First-principles data

compound & space group & system & functional & remark & result \\
\hline
SnGe4Si & No. 5 & +3.6% shear, axes [100] and [010] & PET-OMAD-S (machine-learned potential) & - & E_strained − E_unstrained 4.072 meV per atom; shear stress τ 1.684 GPa \\
wurtzite ZnO & P63mc & -0.8% biaxial strain in the (0001) plane & Tersoff (force field) & - & E_strained − E_unstrained 1.049 meV per atom; mean in-plane normal stress in the tension-positive convention -1.796 GPa \\
Ba2F2ClI & P4mm & +1% uniaxial strain along [110], other dimensions held & PBEsol & - & E_strained − E_unstrained 0.478 meV per atom; axial stress under uniaxial loading (tensile positive) 0.579 GPa \\
Mg2GeO4 & No. 164 & under biaxial strain of +1% in the (0001) plane & MACE-MPA-0 (machine-learned potential) & - & E_strained − E_unstrained 1.448 meV per atom; mean in-plane normal stress in the tension-positive convention 2.002 GPa \\
corundum-type V2O3 & - & uniaxial strain ε = +3% along [0001] & PET-OMat-S (machine-learned potential) & - & E_strained − E_unstrained 5.177 meV per atom; axial stress under uniaxial loading (tensile positive) 5.428 GPa \\
wurtzite AlSb & P63mc & -4.5% biaxial strain in the (0001) plane & PET-OMAD-S (machine-learned potential) & - & E_strained − E_unstrained 43.22 meV per atom; mean in-plane normal stress in the tension-positive convention -5.616 GPa \\
MoW5N6 & No. 25 & +1.5% shear, axes [010] and [001] & PET-OMAD-S (machine-learned potential) & - & E_strained − E_unstrained 0.746 meV per atom; shear stress τ 1.388 GPa \\
ZrHfSi2O8 & No. 119 & under biaxial strain of +1% in the (110) plane & PBEsol & - & E_strained − E_unstrained 2.085 meV per atom; mean in-plane normal stress in the tension-positive convention 3.244 GPa \\
AlN & No. 216 & +2.4% axial strain along [111] at fixed cross-section & MEAM (force field) & - & E_strained − E_unstrained 6.675 meV per atom; axial stress under uniaxial loading (tensile positive) 8.426 GPa \\
AlGaSc2O6 & No. 8 & under biaxial strain of +1.2% in the (100) plane & PBEsol & - & E_strained − E_unstrained 1.742 meV per atom; mean in-plane normal stress in the tension-positive convention 2.309 GPa \\
Cd6SeSTe4 & No. 143 & +2.4% axial strain along [1-100] at fixed cross-section & PET-OMAD-S (machine-learned potential) & - & E_strained − E_unstrained 3.523 meV per atom; axial stress under uniaxial loading (tensile positive) 1.461 GPa \\
SnS2 & - & sheet, +4% biaxial strain in its plane & MACE-MPA-0 (machine-learned potential) & - & E_strained − E_unstrained 33.51 meV per atom; average in-plane stress (tensile positive) 3.027 N/m \\
Mg2Pb & Fm-3m & -1.5% biaxial strain in the (001) plane & PBE & - & E_strained − E_unstrained 2.377 meV per atom; mean in-plane normal stress in the tension-positive convention -0.981 GPa \\
InP & - & +2.4% axial strain along [001] at fixed cross-section & PBEsol & - & E_strained − E_unstrained 4.247 meV per atom; axial stress under uniaxial loading (tensile positive) 2.211 GPa \\
SnCsClIBr & No. 123 & uniaxial strain ε = -1.2% along [100] & PBE & doubtful & E_strained − E_unstrained 0.839 meV per atom \\
Ni2Na2CS & No. 99 & under biaxial strain of +2% in the (001) plane & PET-MAD-S 1.6 (machine-learned potential) & doubtful: it relaxed to a cell whose proportions differ from the given one's by over 8% & E_strained − E_unstrained 5.656 meV per atom; mean in-plane normal stress in the tension-positive convention 2.364 GPa \\